Calculated properties

Calculations on Pd3In2Sb (space group Cmcm) with r²SCAN yield a DOS near E<sub>F</sub> (about ±0.4 eV) of 0.418 states/eV per atom.